First-principles data

According to PBE, the (0001) face of hexagonal WPb₂ in #180 (slab thickness = 5.1 Å) has a mean distance to the nearest neighbour of 2.759 Å, a distance between the film's outermost nuclei of 3.415 Å and a shortest distance between two atoms of 2.759 Å.

At the PBE level, the (010) face of gamma-cesium lead iodide (slab thickness = 7.3 Å) shows a mean distance to the nearest neighbour of 3.221 Å, a distance between the film's outermost nuclei of 7.840 Å and a shortest distance between two atoms of 2.924 Å.

According to PBEsol, the (11-20) surface of MoSi3C4 in P3m1 (4.6 Å film) has a mean distance to the nearest neighbour of 1.834 Å, a distance between the film's outermost nuclei of 3.290 Å and a shortest distance between two atoms of 1.766 Å.

According to PBE+D3(BJ), a nanosheet of trigonal Cd₂PCl in #156 (number of layers: 2) has a mean distance to the nearest neighbour of 2.547 Å, a height between the outermost atoms of 10.67 Å and a mean spacing of the layers of 6.879 Å.

According to PBEsol, the (010) face of Sr2PbO4-type cadmium stannate (slab thickness = 5.0 Å) has a mean distance to the nearest neighbour of 2.090 Å, a distance between the film's outermost nuclei of 3.512 Å and a shortest distance between two atoms of 2.056 Å.

At the PBE level, the (110) face of B2 CoFe (slab thickness = 12.1 Å) shows a mean distance to the nearest neighbour of 2.436 Å, a distance between the film's outermost nuclei of 10.15 Å and a shortest distance between two atoms of 2.370 Å.

According to PBEsol, the (10-10) surface of NiAs-type PtBi in P63/mmc (3.8 Å film) has a mean distance to the nearest neighbour of 2.767 Å, a distance between the film's outermost nuclei of 2.142 Å and a shortest distance between two atoms of 2.742 Å.

At the PBE level, a (0001)-oriented slab of Cu (copper) (roughly 15 Å in thickness, outermost Cu sites occupied by Au) shows a mean distance to the nearest neighbour of 2.564 Å, a height between the outermost atoms of 13.28 Å and a distance from a replaced site to the nearest atom of the rest of the film of 2.881 Å.

According to PBEsol, the (001) face of alpha-sodium metavanadate (slab thickness = 8.3 Å) has a mean distance to the nearest neighbour of 1.820 Å, a distance between the film's outermost nuclei of 7.516 Å and a shortest distance between two atoms of 1.624 Å.

At the PBEsol level, the (111) face of L12 MnNi₃ in #221 (slab thickness = 4.0 Å) shows a mean distance to the nearest neighbour of 2.422 Å, a distance between the film's outermost nuclei of 2.204 Å and a shortest distance between two atoms of 2.401 Å.

At the PBE level, a (101̄0)-oriented slab of CrSb (chromium antimonide) (roughly 10 Å in thickness, outermost Sb sites occupied by P) shows a mean distance to the nearest neighbour of 2.616 Å, a height between the outermost atoms of 8.136 Å and a distance from a replaced site to the nearest atom of the rest of the film of 2.491 Å.

According to r2SCAN, the (010) surface of In2GaSb3 in Imm2 (6.8 Å film) has a mean distance to the nearest neighbour of 2.748 Å, a distance between the film's outermost nuclei of 4.913 Å and a shortest distance between two atoms of 2.705 Å.

According to PBEsol, the (112̄0) face of trigonal NaSbTe₂ in #156 (slab thickness = 15.6 Å) (remark: doubtful: the cells may differ in a second way, such as a distortion that only some of them made, so their differences needn't come from the stated change) has a mean distance to the nearest neighbour of 2.847 Å and a shortest distance between two atoms of 2.723 Å.

According to LDA, the (101̄0) face of trigonal PtCuSn₂ in #164 (slab thickness = 10.6 Å) has a mean distance to the nearest neighbour of 2.612 Å, a distance between the film's outermost nuclei of 9.218 Å and a shortest distance between two atoms of 2.572 Å.

At the PBE+D3(BJ) level, a nanosheet of tetragonal PdAs₂ (palladium diarsenide) in #139 (1L) shows a mean distance to the nearest neighbour of 2.716 Å, a height between the outermost atoms of 3.663 Å and a lattice constant a of 2.836 Å.

According to PBEsol, the (11-20) surface of AlB2-type TiB2 in P6/mmm (10.6 Å film) has a mean distance to the nearest neighbour of 1.929 Å, a distance between the film's outermost nuclei of 9.077 Å and a shortest distance between two atoms of 1.687 Å.

At the PBEsol level, the (001) surface of CoNi in Pmmn (4.3 Å film) shows a mean distance to the nearest neighbour of 2.296 Å, a distance between the film's outermost nuclei of 3.240 Å and a shortest distance between two atoms of 2.296 Å.

At the PBEsol level, the (010) face of monoclinic TiPdSi₂ in #11 (slab thickness = 3.5 Å) shows a mean distance to the nearest neighbour of 2.454 Å, a distance between the film's outermost nuclei of 2.173 Å and a shortest distance between two atoms of 2.316 Å.

According to LDA, the (112̄0) face of rhombohedral BiSb (bismuth antimonide) in #160 (slab thickness = 6.6 Å) has a mean distance to the nearest neighbour of 2.846 Å, a distance between the film's outermost nuclei of 4.197 Å and a shortest distance between two atoms of 2.751 Å.

According to r2SCAN, the (110) surface of zinc-blende ScN in F-43m (6.8 Å film) has a mean distance to the nearest neighbour of 2.035 Å, a distance between the film's outermost nuclei of 5.003 Å and a shortest distance between two atoms of 2.014 Å.

According to r2SCAN, the (010) surface of monoclinic KO3Cl in P21/m (5.6 Å film) has a mean distance to the nearest neighbour of 1.717 Å, a distance between the film's outermost nuclei of 5.046 Å and a shortest distance between two atoms of 1.472 Å.

At the PBE+D3(BJ) level, a nanosheet of monoclinic HfZrS₂Se₂ in #8 (1L) shows a mean distance to the nearest neighbour of 2.586 Å, a height between the outermost atoms of 3.049 Å, a lattice constant a of 3.687 Å and a lattice constant b of 6.378 Å.

At the PBEsol level, the (111) face of cubic LaB₆ (lanthanum hexaboride) in #221 (slab thickness = 11.9 Å) shows a mean distance to the nearest neighbour of 1.832 Å, a distance between the film's outermost nuclei of 10.26 Å and a shortest distance between two atoms of 1.614 Å.

At the PBEsol level, the (100) face of tetragonal NiAgIn₄ in #97 (slab thickness = 6.7 Å) shows a mean distance to the nearest neighbour of 2.627 Å, a distance between the film's outermost nuclei of 5.555 Å and a shortest distance between two atoms of 2.591 Å.